First-principles data

crystal, case, method, remark, result
alpha-cristobalite SiO2 (101) surface carrying 4.9 × 10¹⁴ single silanols/cm², "those unreacted O-H bonds that were held in place (4 per cell) around the step O-H* + Mo(NMe2)4 → O-Mo(NMe2)3* + HNMe2, 1.6 nm² cell", finite-field PBEsol, not checked against measurements; the product may have lower forms; each bond is taken as a local mode, "ΣI_IR of their stretches (after the step, E ∥ surface normal) 15 km/mol"
"zinc-blende ZnS(110), with one H2S for each top Zn, a third of them split into SH and H", "those unreacted S-H bonds that were held in place (5 per cell) around the step S-H* + MoO2Cl2 → S-MoO2Cl* + HCl, 1.2 nm² cell", finite-field PBEsol, not checked against measurements; each bond is taken as a local mode, total integrated IR intensity of their stretching bands before the step (out-of-plane polarization) 45 km/mol
OH-terminated monoclinic HfO2(001) (7.6 bridging OH nm⁻²), "those unreacted O-H bonds that were held in place (1 per cell) around the step O-H* + HfCl4 → O-HfCl3* + HCl, 1.1 nm² cell", finite-field PBEsol, not checked against measurements; each bond is taken as a local mode, total integrated IR intensity of their stretching bands before the step (out-of-plane polarization) 2 km/mol
β-Si3N4(0001) surface terminated with 6.0 NH2 and 6.0 NH per nm², "those unreacted N-H bonds that were held in place (16 per cell) around the step N-H* + Hf(NMe2)4 → N-Hf(NMe2)3* + HNMe2, 1.5 nm² cell", finite-field PBEsol, not checked against measurements; the product may have lower forms; each bond is taken as a local mode, "ΣI_IR of their stretches (after the step, E ∥ surface normal) 149 km/mol"